[r2SCAN] Hf2MoZn intermetallic [P4/mmm]: volume = 18 A^3/atom